Calculated properties

Q: What does r²SCAN give for Pb substituting for Mo in WMoGeSi3 [P4mm] (1 in 4)?
A: The substitutional energy is 8.0 eV.

Q: What does PET-MAD-S 1.6 (machine-learned potential) give for a Sc-for-Ti substitution in TiTaC [Imma] (substitution level 1/8)?
A: The substitutional energy is 0.5 eV.

Task: estimate the PBE result for As substituting for Se in WTaS3Se [P3m1] (1 in 4) (remark: doubtful: it includes the strain energy of another functional's geometry).
Answer: substitutional energy 1.6 eV

Task: estimate the SCAN result for an Al-for-Ge substitution (next to 1 Ge and 3 Sn) in ordered Ge$_{0.75}$Sn$_{0.25}$ [P3m1] (substitution level 1/27) (remark: doubtful: it includes the strain energy of another functional's geometry).
Answer: substitutional energy 0.3 eV

Q: What does r²SCAN give for an Al-for-C substitution in minrecordite (CaZnC$_2$O$_6$) (substitution level 1/8) (remark: doubtful)?
A: The substitutional energy is 0.0 eV.

Q: What does PBE give for an In-for-Al substitution in GaAlO$_3$ [P-1] (substitution level 1/6) (remark: doubtful: it includes the strain energy of another functional's geometry)?
A: The substitutional energy is 4.2 eV.

Q: What does PET-OMat-S (machine-learned potential) give for a Fe-for-Pt substitution (site 4 of 4) in ordered PtS$_{0.75}$Se$_{1.25}$ [P3m1] (substitution level 1/12) (remark: doubtful: it includes the strain energy of another functional's geometry)?
A: The substitutional energy is 0.6 eV.

Task: estimate the r2SCAN+D3(BJ) result for a P-for-N substitution (site 6 of 6) in ordered In$_{0.5}$Ga$_{0.5}$N [Cm] (substitution level 1/18).
Answer: substitutional energy 1.6 eV